{"formula": "ordered Mg0.8Zn0.2Ag(1 1 0)", "sg": "P4/mmm, no. 123", "case": "6.9 Å film", "xc": "HSE06", "theoretical band-gap energy [eV]": 0.00}
{"formula": "Fe2HfF8", "sg": "I-42m", "xc": "r2SCAN", "net magnetization [μ_B/atom]": 0.73}
{"formula": "Ta2NbV2N5", "sg": "P3m1, no. 156", "case": "tungsten atom occupying a vanadium lattice site (W_V) (site 1 of 2), 1 in 8", "xc": "r²SCAN+SOC", "electronic density of states near the Fermi level (within about 0.4 eV) [states/eV per atom]": 0.107}
{"formula": "Co3Ga", "sg": "I4/mmm", "case": "(100) surface, 3.6 Å film", "xc": "PBEsol", "net magnetization [μ_B/atom]": 1.13}
{"formula": "TiNb4Mo5(1 1 0)", "sg": "P4/mmm, no. 123", "case": "6.8 Å film", "xc": "HSEsol", "remark": "doubtful", "electronic density of states near the Fermi level (within about 0.2 eV) [states/eV per atom]": 0.755}
{"formula": "Co2NiCu(1 0 0)", "sg": "I-4m2, no. 119", "case": "7.0 Å film", "xc": "r2SCAN", "net magnetization [μ_B/atom]": 1.11}
{"formula": "Lu3TaO7", "sg": "C2221", "case": "Ti substituting for Lu (7-fold site), 1 in 12", "xc": "r2SCAN", "substitution energy [eV]": 2.46}
{"formula": "Nb5Te(0 1 0)", "sg": "Cmmm, no. 65", "case": "6.9 Å film", "xc": "TASK", "electronic density of states near the Fermi level (within about 0.2 eV) [states/eV per atom]": 0.819}
{"formula": "Sn4HgSe5", "sg": "C2/m", "xc": "MACE-MPA-0 (machine-learned potential)", "G_Hill [GPa]": 6.66, "E_Hill [GPa]": 19.07, "ν_VRH": 0.432, "speed of sound (longitudinal, polycrystalline) [km s⁻¹]": 2.898, "transverse sound velocity vt of the polycrystalline aggregate [km s⁻¹]": 1.004, "ΘD (elastic) [K]": 113.4}
{"formula": "ordered Ge0.5625Si0.4375", "sg": "Pmm2, no. 25", "case": "neutral vacancy on the germanium sublattice (V_Ge) (site 6 of 9), 32-atom cell", "xc": "GFN1-xTB (tight binding)", "theoretical E_gap (HOMO-LUMO) [eV]": 0.000}
{"formula": "ordered CoGe0.2Si0.8(1 1 0)", "sg": "P4/m, no. 83", "case": "13.6 Å film", "xc": "r2SCAN", "mean distance to the closest neighbouring atom [Å]": 2.290, "height difference between the highest and lowest nuclei in the film [Å]": 13.19, "smallest interatomic separation [Å]": 2.245}
{"formula": "In2Te(0001)", "sg": "P-3m1, no. 164", "case": "11.0 Å film", "xc": "MGGAC", "electron work function [eV]": 3.71}
{"formula": "Cr3Co(0 0 1)", "sg": "Cmcm, no. 63", "case": "6.0 Å film", "xc": "PET-OMat-S (machine-learned potential)", "surface energy σ [J/m^2]": 2.76}
{"formula": "BiSbSeTe2", "sg": "R-3m, no. 166", "xc": "r²SCAN+D3(BJ)", "volume [Å^3/atom]": 31.9}
{"formula": "cesium hydride(10-10)", "sg": "P6_3/mmc, no. 194", "case": "11.2 Å film", "xc": "PET-OMAD-S+D3(BJ) (machine-learned potential)", "surface energy σ [J/m^2]": 0.33}
{"formula": "SrIn2P2(11-20)", "sg": "R-3m, no. 166", "case": "8.2 Å film", "xc": "r2SCAN", "electron affinity χ [eV]": 2.91}